Simulation summary

- gallium(III) nitride in P6_3mc, no. 186, WZ, hydrostatic tensile loading: r²SCAN strain energy at 12% mean linear strain 612.4 meV atom⁻¹, strain energy at 12.5% mean linear strain 653.6 meV atom⁻¹
- gaseous AsH2(NMe2)⁺, doublet, cation of: (dimethylamino)arsine: ωB97X-D3(BJ) As–H interatomic distance (central atom to ligand) 1.511 Å, As–N interatomic distance 1.871 Å, H–As–H angle 97 degrees, H–As–N valence angle 94 degrees
- amorphous In-Ga-Zn-O (In:Ga:Zn = 10:1:1), Ga atom (neighbours O at 1.78, 1.80 and 1.86 Å; nearest metal Zn at 3.01 Å; 1.8 Å from the defect) at an O vacancy (charge +1; the missing O was bonded to 2 Ga and 1 Zn; nearest metals Ga at 1.8 Å, Ga at 1.9 Å, Zn at 2.1 Å, Ga at 3.2 Å and In at 3.5 Å): r²SCAN (remark: not checked against measurements; a learned potential made the glass; it may ionize in a larger cell; this method's Ga and In couplings were 30 to 70% too small in two measured radicals; the isotropic part lacks core polarization; this form is never the stable one in HSE06) ⁶⁹Ga isotropic HFC constant 602 MHz, gallium-69 principal hyperfine value of least magnitude 566 MHz, intermediate-magnitude principal component of the gallium-69 hyperfine interaction 568 MHz, gallium-69 principal hyperfine parameter A of largest magnitude 673 MHz
- oxidative reaction of CH3C(O)OOH with the Ge–Ge linkage of Ge(GeH3)2(OH)–GeH3 (a molecular model of germanium) in aqueous medium, 3 additional explicit water molecules, 1 M etchant, single-step oxidation: LC-ωPBE-D3(BJ)/SMD//B3LYP-D4 (remark: this method missed its lab check) free energy of the pre-reaction complex with respect to the isolated reactants at 25 °C 14.8 kJ/mol, Gibbs energy of the transition state relative to the separated reactants (3 Ge-O bonds form, Ge-Ge breaks and O-O breaks, 25 °C) 157.0 kJ/mol, Gibbs free energy change from the separated reactants to the product complex at 25 °C -361.0 kJ/mol
- the coincidence interface of Si-terminated NiSi2(111) with Si-terminated 3C-SiC(111), matched at 9:13 surface cells, rotated by 13.9°, SiC strained by 2.9% and 2.9%: r²SCAN+rVV10 (remark: the same calculation in r2SCAN missed its lab check; an idealized interface; its electronic or magnetic state is unsure) work of adhesion per unit area 3.04 J/m², work of separation for cleavage at the interface, each surface retaining its interfacial atoms 3.04 J/m²
- wurtzite Ga0.75Sc0.25N with Al on 8.33% of the cation sites, stress-free, one quasi-random Ga32Sc12Al4N48 cell: r²SCAN+rVV10 crystal density 5.156 g/cc, effective frequency of polar phonons polarized perpendicular to c 552 cm^-1, effective polar phonon frequency along the c axis 485 cm^-1
- a-GaZnO (Ga:Zn = 1:1), Ga atom (bonded to 4 O; 3.14 Å from the defect) at an O vacancy (charge +2; the missing O was bonded to 2 Ga and 1 Zn; nearest metals Zn at 2.7 Å, Ga at 2.7 Å, Ga at 3.1 Å, Zn at 3.7 Å and Ga at 3.8 Å): r²SCAN (remark: not checked against measurements; a learned potential made the glass; without the cell's charged background, about 0.2 eV higher per unit of positive charge; with the core hole its sign may differ) initial-state Ga 1s core-level shift (CLS) from the mean Ga binding energy in the defect-free film 0.30 eV, change in the atom's initial-state Ga 1s binding energy on introducing the defect 0.11 eV
- the gas-phase ion-pair formation e⁻ + Te(CF3)Cl → TeCl⁻ + CF3⁺ + e⁻: r²SCAN-D4//ωB97X-D3(BJ) (remark: not checked against measurements) Eth (thermochemical, 0 K) 8.81 eV
- monoclinic ZrO2(-111), hydroxylated (4.5 bridging OH per nm²), reaction O-[C3H9Si]* + HfCl4 → O-HfCl3* + [C3H9Si]Cl at a full inhibitor layer of (dimethylamino)trimethylsilane (bound by SiMe3(NMe2) + H* → SiC3H9* + C2H7N; 3.0 per nm²), less one molecule per cell,, 1.33 nm² periodic slab model: ωB97M-V//r²SCAN+rVV10 (remark: not checked against measurements) ETS relative to the separated reactants -1.23 eV, activation barrier from the adsorbed state 1.37 eV, adsorbed-product state energy with respect to the isolated reactants -2.68 eV, E(separated products) − E(separated reactants) -1.68 eV
- pristine Si(001)(2×1), band of the scissor of PH2 bonded to Si (one mode per cell) at the reacting site after the step PH3(g) → PH2* + H* (at the two atoms of one dimer (bare Si and bare Ge)), slab model with a cell area of 2.4 nm²: r²SCAN+rVV10 (remark: the product may have lower forms) wave number (harmonic) 1072 cm^-1, harmonic frequency ω of the deuterated analog (D for H) 769 cm^-1
- amorphous In-Ga-Zn oxide (In:Ga:Zn = 5:1:6), In atom (neighbours O at 2.04, 2.08, 2.17, 2.17 and 2.27 Å; nearest metal Zn at 3.06 Å), defect-free, quenched sample 1: r²SCAN ΔSCF (remark: not checked against measurements; a learned potential made the glass) In 3d BE shift vs. mean In BE of the defect-free film 0.00 eV
- bare W(100) slab, one impact of a neutral 15 eV He atom, normal impact, in-plane distance from the aim point 0.42 Å for outermost-layer W and 1.76 Å for W at depth 1.5 Å, sample at 0 K, depths referenced to the topmost host atom, negative outward: r²SCAN molecular dynamics (remark: one trajectory, not a mean) potential energy change at 0.5 fs 0.02 eV, potential energy change at 2.9 fs 0.10 eV, potential energy change at 5.3 fs 0.25 eV, potential energy change at 7.8 fs 1.48 eV, potential energy change at 10.5 fs 13.16 eV, potential energy change at 11.9 fs 8.04 eV
- dried amorphous SiO2 surface with strained, exposed Si and a free OH density of 1.4 nm⁻², surface Si atom (bonded to 3 O, and to O of the adsorbate; 1.5 Å below the adsorbate-free surface's top heavy atom) beside reacted MeSO3H (split into CH3O3S (on Si) and H (on O)), adsorbed at a surface density of 0.69 × 10¹⁴ per cm²: HSE06 ΔSCF on r²SCAN+rVV10 geometries (remark: its lab check passed, but had no case like this; one small patch, and a learned potential made the glass; the surface is metastable, as it has a lower form; other products may be lower) binding energy Eb of the silicon 2p3/2 level with respect to the vacuum level of the surface without adsorbates (calibrated to one measured line) 109.42 eV, EB(Si 2p3/2) − EB(substrate Si 2p3/2) 0.57 eV
- amorphous In-Ga-Zn-O (In:Ga:Zn = 1:1:2), Ga atom (bonded to 5 O; 3.63 Å from the defect) at interstitial H (charge -1; as a hydroxyl; nearest metals Zn at 2.5 Å, In at 2.6 Å, Zn at 2.6 Å, Zn at 2.9 Å and Zn at 3.0 Å): r²SCAN (remark: such values missed their lab check; a learned potential made the glass; it may ionize in a larger cell; metals trap two of the electrons, and in HSE06 such forms are almost never as stable as charge +1; includes a lasting rearrangement of the glass) C_Q(⁷¹Ga) 17.1 MHz, asymmetry ηQ of the quadrupole coupling tensor 0.81
- t-ZrO2:Sr (P42/nmc) with 6.25% Sr on the cation sublattice and 3.12% charge-compensating V_O on the O sublattice, on a (111) polar-phase template at +2% epitaxial strain, in its own energetically favored orientation, one Zr30Sr2O62 quasirandom configuration: LDA (remark: the same calculation in r2SCAN+rVV10 missed its lab check; linear only in small fields) mean strain-clamped static permittivity, electronic plus ionic 44.9, out-of-plane static permittivity at fixed strain, fourfold axis about 55° from the film normal 26.2, lowest principal static dielectric constant at constant strain 22.5, ε2^S (static, ε1^S ≤ ε2^S ≤ ε3^S, principal values) 38.2, highest principal component of the static clamped-strain permittivity 74.1
- a Si dangling bond (backed by three O) near the interface of SiO2 on Si(001) (model 3), 3.6 Å into the amorphous SiO2 from interface 2, total charge +1, reaction: Si-H + H on an anion → bare Si + H2: HSE (remark: one path at one site in one model; this method missed its lab check) activation barrier in the forward direction 0.75 eV, reverse activation energy 0.33 eV, reaction energy (negative = exothermic) 0.42 eV